Calculated properties

r2SCAN with half a core hole predicts that the O atom (of those within 4 Å) whose 1s level changes most at an O vacancy (charge +2) in amorphous In-Ga-Zn-O (In:Ga:Zn = 2:1:1) (remark: such values missed their lab check; a learned potential made the glass; some sites aren't minima in HSE06; some sites include a lasting rearrangement of the glass) has a 1σ scatter of the O K-edge XAS center-of-gravity shift over 34 sites of 0.27 eV, a change in centroid energy of an atom's O K-edge absorption on introducing the defect, averaged over the 4 sites with a first coordination shell of 2 In and 1 Ga of -0.19 eV, an O K-edge NEXAFS centroid shift from the defect-free reference at the same atom, averaged over 4 sites with 2 In, 1 Ga and 1 Zn nearest neighbors of -0.14 eV, a change in centroid energy of an atom's O K-edge absorption on introducing the defect, averaged over the 3 sites with a first coordination shell of 2 In and 2 Zn of -0.12 eV, a change in centroid energy of an atom's O K-edge absorption on introducing the defect, averaged over the 3 sites with a first coordination shell of 3 In and 1 Ga of -0.35 eV and an O K-edge NEXAFS centroid shift from the defect-free reference at the same atom, averaged over 6 sites with 1 In, 1 Ga and 1 Zn nearest neighbors of 0.04 eV.